Simulation summary

At the r²SCAN level, Sn_Si at the perfect screw dislocation in cubic silicon (Si) (Fd-3m) (Burgers vector 1/2⟨110⟩, line along ⟨110⟩, core structure: glide set, reconstructed with a double period, one defect per 15.4 Å of line) shows a nearest-neighbor distance of Sn at the dislocation core, charge state 0 of 2.54 Å, a Loewdin partial charge of the tin atom at the dislocation core, for overall defect charge 0 of 0.16 e, a distance from the dislocation core center to the most stable site, q = 0 of 2.8 Å and a percentage excess in Voronoi volume, in the pristine core, at its preferred site in charge state 0 of 4.8 %.